Simulation summary

1. Σ3 (111)[1-10] symmetric tilt grain boundary in bcc W: r²SCAN shortest W-W distance 2.49 Å